Calculated properties

## Pb/GaS monolayer with one upper-face S monovacancy (one Pb atom, no substrate), where it lands from above, in a periodic sheet of 63 atoms
r2SCAN+rVV10 results
highest filled level relative to the vacuum (on the atom's side): -5.41 eV
lowest empty level relative to the vacuum (on the atom's side): -4.53 eV

## CH2NH2(a) → CHNH2(a) + H(a) on the Al-terminated (10-11) face of Ni2Al3
optB88-vdW//rev-vdW-DF2 results
remark: not checked against measurements
reaction energy (each species adsorbed separately): 0.32 eV

## Al2Au [Fm-3m, No. 225], Al-site Ta
r2SCAN results
remark: not checked against measurements
solution energy (against bulk Ta and bulk Al): 1.91 eV

## fluorinated (-111) surface of monoclinic HfO2 with 18.3 F atoms per nm², reaction Hf* + TMEDA(g) → Hf(TMEDA)* (TMEDA = tetramethylethylenediamine) at a top Hf atom (originally bonded to 6 F; already out on the surface, 6.3 Å from its lattice site), in a rebuilt form of the surface, 1.31 nm² cell
rev-vdW-DF2//r2SCAN+rVV10 results
remark: not checked against measurements; the surface has many rebuilt forms, and lower ones may exist; the surface is metastable, as it has a lower form
reaction energy of the ligand's uptake: -2.40 eV

## perovskite-phase BaZrO3 with 2 neodymium substituted for barium and 1 barium vacancy for every 8 formula units, lowest arrangement found, stress-free, space group Pmm2, pseudocubic axes a ≤ b ≤ c, single domain at 0 K and fixed strain
LDA results
remark: not checked against measurements; the cell is polar, so this may be a frozen ferroelectric's response
permittivity between fields of ±1 MV/cm (along c): 40.4
polarization induced by 1 MV/cm (along c): 3.49 μC/cm²
energy density stored at 1 MV/cm (along c): 1.74 J/cm³

## baddeleyite-type HfO2, O vacancy paired with a H interstitial, on the O site with 3 Hf neighbours at a mean 2.08 Å, net spin 1 μB at charge 0 and 0 μB at charge -1, in a metastable form at charge -1
HISS results
remark: one charge is never the lowest (negative U)
mass-weighted displacement ΔQ between the charge states (0/-1): 4.93 amu^½ Å
largest displacement of an atom between the charge states (0/-1): 1.59 Å

## SiHCl3* → SiCl3* + H* over Si-terminated CoSi2(111) in the presence of 6.3 CH2CHCH2 per nm², 1.12 nm² cell
RPBE//rev-vdW-DF2 results
remark: the surface itself rearranges; the barrier may be too high, as the path starts above the reactants' lowest state; the layer rearranges into a higher form than its reference, and a lower one may exist; the search may have missed a lower arrangement of the layer; the barrier may be too low, as DFT didn't follow the whole path; the reactant is unbound in this method, so this means little
activation barrier from the adsorbed reactant: 2.89 eV

## amorphous In-Ga oxide (In:Ga = 2:1), O atom (bonded to 3 In and 1 Ga; 2.68 Å from the defect) at an O vacancy holding one H (charge -1; as H on metal; the missing O was bonded to 2 In and 1 Ga; nearest metals Ga at 1.6 Å, In at 1.9 Å, In at 2.4 Å, In at 3.1 Å and Ga at 3.1 Å)
r2SCAN results
remark: such values missed their lab check; a learned potential made the glass; metals trap two of the electrons, and in HSE06 such forms are almost never as stable as charge +1
quadrupole coupling C_Q of ¹⁷O: 2.01 MHz
field-gradient asymmetry η: 0.28

## indium zinc oxide (amorphous, 1 In per 3 Zn), Zn atom (bonded to 3 O; to 4 O without the defect; 1.89 Å from the defect) at an O vacancy holding one H (charge -1; as H on metal; the missing O was bonded to 1 In and 3 Zn; nearest metals In at 1.5 Å, Zn at 1.8 Å, Zn at 1.9 Å, Zn at 2.2 Å and In at 3.3 Å)
r2SCAN results
remark: not checked against measurements; a learned potential made the glass; it may ionize in a larger cell; metals trap two of the electrons, and in HSE06 such forms are almost never as stable as charge +1; without the cell's charged background, about 0.2 eV higher per unit of positive charge; with the core hole its sign may differ
initial-state Zn 1s binding-energy shift (relative to its element's mean in the defect-free film): 0.76 eV
initial-state Zn 1s binding-energy shift (relative to the same atom without the defect): 0.82 eV

## gas-phase dissociative ionization e⁻ + TeMePh → TeMe + Ph⁺ + 2 e⁻
CCSD(T)//ωB97X-D3(BJ) results
remark: not checked against measurements
thermochemical threshold energy at 0 K: 10.93 eV

## formation of CH2CH2I* and H* from CH3CH2I* on the Ir(111) slab with Cp preadsorbed at a surface density of 1.9 nm⁻², 1.61 nm² cell
optB88-vdW//rev-vdW-DF2 results
remark: the same calculation in rev-vdW-DF2 missed its lab check on clean surfaces' barriers; the layer has a lower arrangement that the search missed; the clean surface's cell may differ in width; further bonds break past the saddle
energy of the transition state less that on the clean surface, both relative to the gas: 0.25 eV

## gallium zinc oxide (amorphous, 1 Ga per 5 Zn), O atom (bonded to 1 Ga and 3 Zn at 1.93 to 2.05 Å), defect-free, quenched sample 3
HSE06 on r2SCAN geometries results
remark: such values missed their lab check; a learned potential made the glass
quadrupole coupling C_Q of ¹⁷O: -2.40 MHz

## N2O* → N2* + O* on Ru(0001) at a p-cymene precoverage of 0.6 nm⁻², 1.59 nm² cell, cymene: p-cymene
RPBE//rev-vdW-DF2 results
remark: not checked against measurements
reaction energy (each species adsorbed separately): -3.02 eV

## Ta2Si [I4/mcm, No. 140], isolated [100] nanowire with a diameter of 0.63 nm, made, 12 atoms per repeat, as Ta8Si4
r2SCAN results
remark: magnetic here, unlike the bulk, perhaps spuriously
mean change in bond length on relaxing from the ideal cut: -3.5 %
largest distance between nuclei across the wire: 5.2 Å

## MgCl2(10-14), ligand transfer Cl* + Sn(acac)2 → acac* + SnCl(acac), which hands acac to a top Mg atom (originally bonded to 5 Cl), 1.56 nm² cell
RPBE//r2SCAN+rVV10 results
remark: r2SCAN+rVV10 missed its lab check on barriers; a lower path may exist; a more strongly bound state lies off this path
overall barrier (largest rise from any state to a later one, desorption included): 0.80 eV

## diamond(100)-(2×1), with one H on each dimer atom, etch step (*C)2(*CH)CH + I(g) → (*C)2(*CH)C• + HI(g) (I• taking H), 1.01 nm² cell
HSE06-D3(BJ)//r2SCAN+rVV10 with a ωB97M-V cluster correction results
remark: not checked against measurements; the gas has taken charge in one state, which semilocal DFT tends to put too low; without the halogen atom's spin-orbit coupling
adsorption energy before reaction (negative if bound): -0.38 eV

## one Sc atom on a free-standing trigonal-prismatic (1H) WSe2 monolayer with two adjacent Se top-bottom pairs missing
r2SCAN+rVV10 results
remark: not checked against measurements; leaving the opening costs more
barrier to pass through the sheet from where it lands: 1.02 eV
barrier to pass through the sheet from its deepest site: 1.11 eV

## alpha-quartz SiO2 [P3_221, No. 154], Si-site Zr paired with a native O interstitial, net spin 1 μB at charge +1 and 0 μB at charge 0
HSE06 + one-dimensional multiphonon theory results
remark: it has rearranged away from the named sites; one vibration describes it poorly; near or past the s-wave limit, so it only shows fast capture; such values missed their lab check badly, and real capture can be far faster
direct multiphonon capture cross-section at 300 K (hole capture at charge 0): 1.8e-14 cm²
direct multiphonon capture cross-section at 150 K (hole capture at charge 0): 2.7e-14 cm²
direct multiphonon capture cross-section at 450 K (hole capture at charge 0): 1.4e-14 cm²
direct multiphonon capture coefficient at 300 K (hole capture at charge 0): 1e-07 cm³/s
activation energy of the capture cross-section near 300 K (hole capture at charge 0): -0.02 eV

## missing oxygen atom in amorphous Ga-Zn oxide with an Ga-to-Zn atomic ratio of 5:1, 174-atom sample no. 5
HISS results
remark: a learned potential made the glass; not checked against measurements; corrected for the glass's own relaxation
long-range migration barrier from the deepest site (charge +2): 1.47 eV

## the gas-phase reaction CoCp2 + C6H5OH → Co(OC6H5)Cp + CpH, second reactant: a molecular model of a phenolic hydroxyl; surface modeled: an oxidised carbon mask, or a resist
r2SCAN-D4//ωB97X-D3(BJ) results
remark: not checked against measurements; the saddle lies below the separated products; part of the path wasn't followed, so the barrier may be higher
activation enthalpy at 298 K (from separated reactants, doublet path): 72.5 kJ/mol

## clean Ge(100)-p(2×2) with buckled dimers, F atom (bonded to C; one of 6 alike) of intact adsorbed hexafluoroacetylacetone (enol), coverage 0.78 per nm²
HSE06 ΔSCF on r2SCAN+rVV10 geometries results
remark: not checked against measurements
core-level F 1s binding-energy shift (relative to F bonded to C in gaseous Hhfac, a mean over 6 such atoms): -2.30 eV

## LiNbO3-type TaLiO3, Li-site Ag
G0W0@r2SCAN + r2SCAN relaxation energies results
remark: less sure for a partly filled d or f shell; a charge may not be stable; the host's gap is unsure; not converged with the cell's size; not checked against measurements
transition level above valence band (+4/+3): 0.88 eV
transition level above valence band (+1/0): 1.70 eV

## indium gallium oxide (amorphous, 1 In per 2 Ga), O atom (of a hydroxyl; neighbours Ga at 1.87 Å (which has 4 O), In at 2.17 Å (6 O); H at 1.016 Å; 1.02 Å from the defect) at interstitial H (charge +1; as a hydroxyl; nearest metals Ga at 2.3 Å, In at 2.5 Å, Ga at 2.7 Å, Ga at 2.8 Å and In at 3.1 Å), 1 eV broadening, energy scale calibrated to ZnO's measured peak
r2SCAN with half a core hole results
remark: not checked against measurements; a learned potential made the glass
peak cross-section of the O K-edge absorption (1st of 3 peaks): 0.63 Mb
peak cross-section of the O K-edge absorption (2nd of 3 peaks): 1.75 Mb
peak cross-section of the O K-edge absorption (3rd of 3 peaks): 0.37 Mb

## clean RuAl(110), N atom (bonded to 2 H and C, and to Ru of the surface) of intact adsorbed EtNH2, coverage 1.00 per nm²
r2SCAN ΔSCF on r2SCAN+rVV10 geometries results
remark: its lab check passed, but had no case like this
core-level N 1s binding energy (from the Fermi level, calibrated to one measured line): 399.99 eV

## gaseous V(O)Et3⁻, doublet, anion of: triethyloxovanadium
ωB97X-D3(BJ) results
Hirshfeld charge on the V atom: 0.36 e
Hirshfeld charge on the O atom: -0.45 e
least positive Hirshfeld charge on one ethyl ligand: -0.31 e
most positive Hirshfeld charge on one ethyl ligand: -0.29 e
Hirshfeld spin population on the V atom: 0.98
Hirshfeld spin population on the O atom: -0.05

## SiH2Cl2 + CH3CH2OH → SiH2ClOCH2CH3 + HCl (gas-phase protonolysis)
r2SCAN-D4//ωB97X-D3(BJ) results
reaction enthalpy at 298 K: -16.1 kJ/mol

## the gas-phase ligand exchange WO2Cl2 + SiH(CH3)3 → WH(O)2Cl + SiCl(CH3)3
ωB97M-V//ωB97X-D3(BJ) results
remark: not checked against measurements
activation enthalpy at 298 K (from separated reactants, singlet path): 70.8 kJ/mol

## amorphous In-Zn oxide (In:Zn = 2:1), O atom (bonded to 3 In and 1 Zn; 2.82 Å from the defect) at an O vacancy (charge +2; the missing O was bonded to 3 In and 1 Zn; nearest metals In at 2.0 Å, Zn at 2.4 Å, In at 2.5 Å, In at 2.6 Å and Zn at 3.2 Å)
r2SCAN results
remark: not checked against measurements; a learned potential made the glass; without the cell's charged background, about 0.2 eV higher per unit of positive charge; with the core hole its sign may differ
initial-state O 1s binding-energy shift (relative to its element's mean in the defect-free film): 0.07 eV
initial-state O 1s binding-energy shift (relative to the same atom without the defect): 0.33 eV

## 4H-SiC [P6_3mc, No. 186], C-site B, on the quasi-cubic site of C, net spin 1 μB at charge 0 and 0 μB at charge -1
r2SCAN results
remark: from an extrapolated curve; such values missed their lab check
relaxation energy (charge 0, from the geometry of charge -1): 0.26 eV
Huang Rhys factor (charge 0, from the geometry of charge -1): 3.9

## monolayer WSe2, one impact of a neutral 25 eV Kr atom, incident along the normal, aimed at a point 0.1 Å from the highest W atom, on a line that passes 1.84 Å from Se at the top and 1.87 Å from Se at the top, slab at 0 K, at the moment of the greatest force on the projectile
r2SCAN results
remark: not checked against measurements; one trajectory, not a mean
potential energy (relative to the slab at rest and the projectile far away): 14.70 eV

## α-Al2O3 [R-3c], La on Al's site, net spin 1 μB at charge +1 and 0 μB at charge 0
HSE06 results
transition level above valence band (+1/0): 0.79 eV
transition level below conduction band (+1/0): 7.33 eV

## thermal ALD of Co on Co(0001) with an Co(iPr-amd)2 half-cycle followed by a HCOOH half-cycle, doses: 10 Pa for 2 s then 100 Pa for 10 s, with 5 s purges, iPr-amd: N,N'-diisopropylacetamidinate
a mean-field microkinetic model on rev-vdW-DF2 (worse than guessing on published processes) results
remark: this model missed its lab check; may miss an oxide, with no Hubbard U; the precursor already loosens a ligand as it lands; the model has no sink for the precursor's carbon, so any that stays limits growth; saturation is unsure, as dense layers rebuild the surface; self-limited growth, with solid C favoured
net Co growth per cycle (300 °C): 0.65 atoms/nm²